monoclinic Ni2PdZrSi4 (space group Pm) by SevenNet-l3i5 (machine-learned potential) → polycrystalline shear modulus in the Voigt-Reuss-Hill approximation 50.12 GPa, Young's modulus E in the Hill approximation 135.2 GPa, Poisson's ratio (Hill) 0.349, polycrystalline longitudinal elastic wave velocity vl 5.871 km/s, polycrystalline shear wave velocity 2.827 km/s, Debye temperature derived from elastic moduli 391.2 K
tetragonal GaNiPtIr (space group P4/nmm) by MACE-MPA-0 (machine-learned potential) → polycrystalline shear modulus in the Voigt-Reuss-Hill approximation 67.83 GPa, Young's modulus E in the Hill approximation 184.6 GPa, single-crystal elastic constant C11 298.8 GPa, single-crystal elastic constant C12 177.4 GPa, single-crystal elastic constant C13 196.6 GPa, single-crystal elastic constant C33 252.1 GPa
Y3ScAl4O12 (space group Pm) by r²SCAN → polycrystalline shear modulus in the Voigt-Reuss-Hill approximation 124.8 GPa, Young's modulus E in the Hill approximation 313.6 GPa, Poisson's ratio (Hill) 0.257, polycrystalline longitudinal elastic wave velocity vl 8.656 km/s, polycrystalline shear wave velocity 4.951 km/s
orthorhombic Rb2O (rubidium oxide) (space group Pnma), lattice parameters set to K2O values by PET-OMAD-S (machine-learned potential) → polycrystalline shear modulus in the Voigt-Reuss-Hill approximation 23.15 GPa, Young's modulus E in the Hill approximation 60.79 GPa, Poisson's ratio (Hill) 0.313, polycrystalline longitudinal elastic wave velocity vl 4.017 km/s, polycrystalline shear wave velocity 2.097 km/s, Debye temperature derived from elastic moduli 258.8 K
triclinic Cu3Te6BrCl2 (space group P1) by PET-OMat-S (machine-learned potential) → polycrystalline shear modulus in the Voigt-Reuss-Hill approximation 8.87 GPa, Young's modulus E in the Hill approximation 23.08 GPa, Poisson's ratio (Hill) 0.302, polycrystalline longitudinal elastic wave velocity vl 2.368 km/s, polycrystalline shear wave velocity 1.261 km/s, Debye temperature derived from elastic moduli 139.0 K
Sc4FeZnAlGa (space group R3m) by PET-OMat-S (machine-learned potential) → polycrystalline shear modulus in the Voigt-Reuss-Hill approximation 41.48 GPa, Young's modulus E in the Hill approximation 104.6 GPa, single-crystal elastic constant C11 142.7 GPa, single-crystal elastic constant C12 47.79 GPa, single-crystal elastic constant C13 28.14 GPa, single-crystal elastic constant C33 162.8 GPa
monoclinic GaZn2AgS2Se2 (space group Cm) by SevenNet-0+D3(BJ) (machine-learned potential) → polycrystalline shear modulus in the Voigt-Reuss-Hill approximation 16.90 GPa, Young's modulus E in the Hill approximation 46.50 GPa, Poisson's ratio (Hill) 0.376, polycrystalline longitudinal elastic wave velocity vl 4.125 km/s, polycrystalline shear wave velocity 1.842 km/s, Debye temperature derived from elastic moduli 220.5 K
rhombohedral Sn4Pd2Ag (space group R-3m) by PET-OMat-S (machine-learned potential) → polycrystalline shear modulus in the Voigt-Reuss-Hill approximation 17.27 GPa, Young's modulus E in the Hill approximation 47.94 GPa, single-crystal elastic constant C11 89.49 GPa, single-crystal elastic constant C12 67.96 GPa, single-crystal elastic constant C13 52.27 GPa, single-crystal elastic constant C33 117.2 GPa
Sc4Bi3Se (space group Cmmm) by PET-OMAD-S (machine-learned potential) → polycrystalline shear modulus in the Voigt-Reuss-Hill approximation 36.52 GPa, Young's modulus E in the Hill approximation 93.04 GPa, Poisson's ratio (Hill) 0.274, polycrystalline longitudinal elastic wave velocity vl 3.957 km/s, polycrystalline shear wave velocity 2.208 km/s, Debye temperature derived from elastic moduli 251.8 K
tetragonal In8Cu2AuCo (space group I4/mmm) by PET-OMat-S (machine-learned potential) → polycrystalline shear modulus in the Voigt-Reuss-Hill approximation 23.32 GPa, Young's modulus E in the Hill approximation 61.81 GPa, single-crystal elastic constant C11 86.87 GPa, single-crystal elastic constant C12 47.11 GPa, single-crystal elastic constant C13 41.95 GPa, single-crystal elastic constant C33 94.79 GPa
cubic MoC (space group Fm-3m) by MACE-MPA-0 (machine-learned potential) → polycrystalline shear modulus in the Voigt-Reuss-Hill approximation 130.5 GPa, Young's modulus E in the Hill approximation 347.3 GPa, ΔE relative to the WC-type structure 251.2 meV per atom, Poisson's ratio (Hill) 0.331, polycrystalline longitudinal elastic wave velocity vl 7.712 km/s, polycrystalline shear wave velocity 3.878 km/s; vs experiment: MoC (hexagonal): Poisson's ratio = 0.204
tetragonal NiIr2Ti (space group I-4m2) by SevenNet-0 (machine-learned potential) → polycrystalline shear modulus in the Voigt-Reuss-Hill approximation 49.99 GPa, Young's modulus E in the Hill approximation 139.9 GPa, single-crystal elastic constant C11 275.1 GPa, single-crystal elastic constant C12 238.8 GPa, single-crystal elastic constant C13 201.9 GPa, single-crystal elastic constant C33 261.8 GPa
orthorhombic Zr4C2NO (space group Imma) by SevenNet-l3i5 (machine-learned potential) → polycrystalline shear modulus in the Voigt-Reuss-Hill approximation 104.0 GPa, Young's modulus E in the Hill approximation 270.3 GPa, maximum phonon frequency at Γ (simulation cell) 627.4 cm-1, total energy with respect to the Cmmm-ordered phase -10.23 meV per atom, Poisson's ratio (Hill) 0.299, polycrystalline longitudinal elastic wave velocity vl 7.301 km/s
rhombohedral Cd2HgMgTe4 (space group R3m) by MACE-MPA-0+D3(BJ) (machine-learned potential) → polycrystalline shear modulus in the Voigt-Reuss-Hill approximation 11.51 GPa, Young's modulus E in the Hill approximation 31.41 GPa, single-crystal elastic constant C11 59.74 GPa, single-crystal elastic constant C12 31.77 GPa, single-crystal elastic constant C13 25.85 GPa, single-crystal elastic constant C33 60.34 GPa
cubic Zn4NbSc (space group F-43m) by PET-OMat-S (machine-learned potential) → polycrystalline shear modulus in the Voigt-Reuss-Hill approximation 59.78 GPa, Young's modulus E in the Hill approximation 149.3 GPa, single-crystal elastic constant C11 177.7 GPa, single-crystal elastic constant C12 59.70 GPa, single-crystal elastic constant C44 60.31 GPa, Poisson's ratio (Hill) 0.249
hexagonal BaSe (barium selenide) (space group P6_3/mmc) by BEEF-vdW → polycrystalline shear modulus in the Voigt-Reuss-Hill approximation 18.11 GPa, Young's modulus E in the Hill approximation 45.93 GPa, single-crystal elastic constant C11 52.27 GPa, single-crystal elastic constant C12 24.08 GPa, single-crystal elastic constant C13 16.77 GPa
monoclinic ZnCd4SeTe4 (space group Cm) by Stillinger-Weber (force field) → polycrystalline shear modulus in the Voigt-Reuss-Hill approximation 21.80 GPa, Young's modulus E in the Hill approximation 56.65 GPa, Poisson's ratio (Hill) 0.299, polycrystalline longitudinal elastic wave velocity vl 3.614 km/s, polycrystalline shear wave velocity 1.934 km/s, Debye temperature derived from elastic moduli 203.7 K
cubic Co4IrZr (space group F-43m) by PET-OMat-S (machine-learned potential) → polycrystalline shear modulus in the Voigt-Reuss-Hill approximation 77.12 GPa, Young's modulus E in the Hill approximation 203.8 GPa, single-crystal elastic constant C11 288.6 GPa, single-crystal elastic constant C12 140.2 GPa, single-crystal elastic constant C44 79.12 GPa, Poisson's ratio (Hill) 0.321
trigonal Mo5VN3 (space group P3m1) by PET-OMAD-S (machine-learned potential) → polycrystalline shear modulus in the Voigt-Reuss-Hill approximation 128.9 GPa, Young's modulus E in the Hill approximation 339.0 GPa, single-crystal elastic constant C11 458.6 GPa, single-crystal elastic constant C12 203.3 GPa, single-crystal elastic constant C13 226.3 GPa, single-crystal elastic constant C33 525.4 GPa
monoclinic Au4Pd3Hf2 (space group C2/m) by PET-MAD-S 1.6 (machine-learned potential) → polycrystalline shear modulus in the Voigt-Reuss-Hill approximation 50.71 GPa, Young's modulus E in the Hill approximation 137.5 GPa, Poisson's ratio (Hill) 0.356, polycrystalline longitudinal elastic wave velocity vl 3.760 km/s, polycrystalline shear wave velocity 1.779 km/s, Debye temperature derived from elastic moduli 232.4 K
La2CdS4 (space group Fd-3m) by GGA-PBEsol → polycrystalline shear modulus in the Voigt-Reuss-Hill approximation 17.85 GPa, Young's modulus E in the Hill approximation 48.67 GPa, single-crystal elastic constant C11 79.27 GPa, single-crystal elastic constant C12 49.46 GPa, single-crystal elastic constant C44 20.13 GPa
NaGaSb (space group C2/m) by GGA-PBEsol → polycrystalline shear modulus in the Voigt-Reuss-Hill approximation 8.14 GPa, Young's modulus E in the Hill approximation 22.27 GPa, Poisson's ratio (Hill) 0.368, polycrystalline longitudinal elastic wave velocity vl 3.018 km/s, polycrystalline shear wave velocity 1.379 km/s, Debye temperature derived from elastic moduli 152.9 K
orthorhombic GaZn5Sc2 (space group Amm2) by MACE-MPA-0 (machine-learned potential) → polycrystalline shear modulus in the Voigt-Reuss-Hill approximation 17.61 GPa, Young's modulus E in the Hill approximation 48.74 GPa, Poisson's ratio (Hill) 0.384, polycrystalline longitudinal elastic wave velocity vl 3.918 km/s, polycrystalline shear wave velocity 1.700 km/s, Debye temperature derived from elastic moduli 224.2 K
tetragonal V2Hf3C3N2 (space group I4/mmm) by SevenNet-0 (machine-learned potential) → polycrystalline shear modulus in the Voigt-Reuss-Hill approximation 98.91 GPa, Young's modulus E in the Hill approximation 261.7 GPa, single-crystal elastic constant C11 445.3 GPa, single-crystal elastic constant C12 257.8 GPa, single-crystal elastic constant C13 166.7 GPa, single-crystal elastic constant C33 268.9 GPa
rhombohedral CsUF6 (cesium hexafluorouranate(V)) (space group R-3) by r²SCAN (remark: doubtful) → polycrystalline shear modulus in the Voigt-Reuss-Hill approximation 7.20 GPa, Young's modulus E in the Hill approximation 18.84 GPa, single-crystal elastic constant C11 38.02 GPa, single-crystal elastic constant C12 11.76 GPa, single-crystal elastic constant C13 3.47 GPa, single-crystal elastic constant C33 34.80 GPa
C2H6IP (space group Pbca) by rVV10 → polycrystalline shear modulus in the Voigt-Reuss-Hill approximation 3.72 GPa, Young's modulus E in the Hill approximation 9.87 GPa, Poisson's ratio (Hill) 0.328
B6Sb (space group R-3m) by PET-OMAD-S (machine-learned potential) → polycrystalline shear modulus in the Voigt-Reuss-Hill approximation 124.9 GPa, Young's modulus E in the Hill approximation 296.0 GPa, single-crystal elastic constant C11 359.9 GPa, single-crystal elastic constant C12 120.9 GPa, single-crystal elastic constant C13 39.95 GPa, single-crystal elastic constant C33 306.4 GPa
hexagonal Ga4HfZr (space group P6/mmm) by PET-OMat-S (machine-learned potential) → polycrystalline shear modulus in the Voigt-Reuss-Hill approximation 40.86 GPa, Young's modulus E in the Hill approximation 108.6 GPa, single-crystal elastic constant C11 178.8 GPa, single-crystal elastic constant C12 78.29 GPa, single-crystal elastic constant C13 92.09 GPa, single-crystal elastic constant C33 104.3 GPa
ZrIr2Si2 (space group I4/mmm) by SevenNet-l3i5 (machine-learned potential) → polycrystalline shear modulus in the Voigt-Reuss-Hill approximation 68.98 GPa, Young's modulus E in the Hill approximation 187.5 GPa, single-crystal elastic constant C11 305.5 GPa, single-crystal elastic constant C12 190.4 GPa, single-crystal elastic constant C13 158.2 GPa, single-crystal elastic constant C33 375.5 GPa
orthorhombic PbB2O4 (lead metaborate) (space group Cccm) by MACE-MPA-0 (machine-learned potential) → polycrystalline shear modulus in the Voigt-Reuss-Hill approximation 45.89 GPa, Young's modulus E in the Hill approximation 120.0 GPa, Poisson's ratio (Hill) 0.307, polycrystalline longitudinal elastic wave velocity vl 5.218 km/s, polycrystalline shear wave velocity 2.753 km/s, Debye temperature derived from elastic moduli 406.3 K
monoclinic Mn2Ir3Mo (space group C2/m) by MACE-MPA-0 (machine-learned potential) (remark: not the ground state) → polycrystalline shear modulus in the Voigt-Reuss-Hill approximation 117.6 GPa, Young's modulus E in the Hill approximation 295.8 GPa, Poisson's ratio (Hill) 0.258, polycrystalline longitudinal elastic wave velocity vl 4.827 km/s, polycrystalline shear wave velocity 2.758 km/s, Debye temperature derived from elastic moduli 378.5 K
trigonal TaHfYO6 (space group P-31c) by GGA-PBEsol → polycrystalline shear modulus in the Voigt-Reuss-Hill approximation 75.95 GPa, Young's modulus E in the Hill approximation 196.8 GPa, single-crystal elastic constant C11 322.4 GPa, single-crystal elastic constant C12 152.7 GPa, single-crystal elastic constant C13 106.6 GPa